Simulation summary

Within DFT (r2SCAN), a Ba2NiO4(0 0 1) slab in I4/mmm (BaO-terminated, with NiO2 beneath) is found to have an outward shift δz of outer Ba atoms with respect to mid-slab of -0.01 Å and an outward shift δz of outer O atoms with respect to mid-slab of -0.02 Å.
Within r2SCAN with HSE06 band edges, interstitial Li in V2O3(SeO4)2 in C2/c (assuming phase equilibrium with the bulk decomposition products) is found to have a ΔE_f(q = +1) with the Fermi energy at the VBM of -1.83 eV and a ΔE_f(q = 0) with the Fermi energy at the VBM of 1.08 eV.
Within DFT (r2SCAN), the neutral N vacancy in beta-Ge3N4 (Wyck. 6h, x/a = 0.33, y/b = 0.3, z/c = 0.25, N-rich chemical potentials) is found to have an unrelaxed defect formation energy of 3.48 eV and a variation of the total magnetic moment of 1 μ_B.
Within r2SCAN with HSE06 band edges, antisite P on the O sublattice in Sr3(BO3)P in P63/mmc (remark: further charges may be stable) is found to have a zero-phonon transition energy for hole capture by the q = -1 defect of 1.58 eV, a Franck–Condon shift for hole capture at charge -1 of 0.57 eV, a mean phonon energy of the q → q + 1 hole-capture transition with q = -1 of 41 meV, a lower bound to the Huang-Rhys S factor for hole capture at a centre in charge state -1 of 13.8, a classical hole capture barrier (q = -1) of 0.46 eV and an E_em (radiative h⁺ capture, initial charge -1) of 1.02 eV.
A C dopant on an O site complexed with interstitial Cu in corundum (Al2O3) was studied in PBE0 (remark: C_O–Cu_i(+5) can rearrange into a lower defect; C_O–Cu_i(+5) may not be converged; the host may rearrange around C_O–Cu_i(+5); a level of C_O–Cu_i may be missing), where its binding energy E_b ((C_O-Cu_i) (q = +5) from C_O (q = +3) + Cu_i (q = +2), > 0 is attractive) equals -0.88 eV.
Within r2SCAN+rVV10, a MnGeS4(1 0 0) slab in C2/m (terminated by 2 S, with MnGe beneath) is found to have an outward shift δz of outer S atoms with respect to mid-slab of 0.01 Å.
A P dopant on a Si site complexed with a P dopant on a Si site in ZrSiO4 in I41/amd was studied in hybrid DFT (HSE06) (remark: some electrons of P_Si–P_Si(-4) may be the host's own; P_Si–P_Si(-4) may not be converged; some electrons of P_Si(-3) may be the host's own), where its binding energy E_b ((P_Si-P_Si) (q = -4) from P_Si (q = -3) + P_Si (q = -1), > 0 is attractive) equals -0.03 eV.
a Ho2Zn(SO4)2(TeO3)2(0 1 0) slab in P-1 (O-terminated, with O and OTe beneath, from the bulk band edges) was studied in DFT (r2SCAN) (remark: 4f levels left out), where its electron affinity equals 2.9 eV.